{"formula": "the gas-phase protolysis Nb(OH)3Cl2 + H2O → Nb(OH)4Cl + HCl", "xc": "PW6B95-D3(BJ) on a saddle from the learned potential OrbMol-v2", "remark": "not checked against measurements; DFT didn't confirm this saddle", "Eel(TS) − Eel(separated reactants) for singlet step 2 of 2 [kJ mol⁻¹]": 2.8}
{"formula": "α-cristobalite SiO₂(101) surface with 4.9 NH₂ groups per nm²", "case": "etch step (*O)3Si(NH2) + HF(g) + HF(g) → (*O)2SiF(NH2) + *OH + HF(g) (HF breaking the Si-O back bond, with a second HF as the proton's relay), 1.63 nm² slab model", "xc": "HSE06-D3(BJ)//r2SCAN+rVV10 with a ωB97M-V cluster correction", "remark": "not checked against measurements; a better way to the gas may need less; the surface is metastable, as it has a lower form", "desorption energy of the gas-phase product [eV]": 0.58}
{"formula": "amorphous indium zinc oxide with an atomic In:Zn ratio of 2:1", "case": "O atom (bonded to 3 In and 1 Zn; 3.17 Å from the defect) at an O vacancy holding two H (charge 0; as two H on metals; the missing O was bonded to 4 In; nearest metals In at 2.1 Å, In at 2.3 Å, In at 2.4 Å, In at 2.8 Å and Zn at 3.7 Å)", "xc": "LAK on r2SCAN geometries", "remark": "such values missed their lab check; a learned potential made the glass", "¹⁷O quadrupole coupling constant (C_Q) [MHz]": -1.83}
{"formula": "crystalline BAs (F-43m) containing 6.25 Se_As impurities per hundred As sites (2.3×10²¹ cm⁻³)", "case": "without spin-orbit coupling, periodic arrangement of neutral dopant atoms, undoped bulk r2SCAN cell dimensions", "xc": "TASK on r2SCAN geometries", "remark": "not checked against measurements", "Fermi energy above the conduction band edge for jellium doping of the pure host to the same electron density [eV]": 0.468}
{"formula": "gas-phase dissociative ionization e⁻ + Co(acac)(CO) → Co(acac) + CO⁺ + 2 e⁻", "case": "acac: acetylacetonato", "xc": "ωB97M-V//ωB97X-D3(BJ)", "remark": "not checked against measurements", "thermodynamic energy threshold E_thr at 0 K [eV]": 15.83}
{"formula": "a Si dangling bond (backed by two O and one Si) near the interface of SiO2 on Si0.75Ge0.25(110) strained to Si", "case": "1.4 Å into the amorphous SiO2 from interface 1, total charge 0, reaction: Si-H + NH3 → Si-NH2 + H2", "xc": "HISS", "remark": "one path at one site in one model; an end point may not be fully relaxed; more than one step, with one saddle converged; not checked against measurements", "activation energy of the reverse reaction [eV]": 0.91}
{"formula": "Al(CH₃CH(CH₂)CH₃)2* + ZrBr₄* → Al(CH₃CH(CH₂)CH₃)2Br* + ZrBr₃* at the Al-terminated D0_23-type ZrAl₃(110) surface", "xc": "optB88-vdW//rev-vdW-DF2", "remark": "this method puts whole depositions too far uphill", "reaction energy with each species adsorbed separately [eV]": 0.45}
{"formula": "bare, unpassivated (101) surface of the anatase polymorph of TiO₂", "case": "C atom (bonded to 3 H and C; one of 2 alike) of intact adsorbed acetone, surface coverage 0.86 nm⁻²", "xc": "r2SCAN ΔSCF on r2SCAN+rVV10 geometries", "C 1s core-level binding energy (CLBE, from the surface's pre-adsorption vacuum level, aligned to one measured peak) [eV]": 291.10}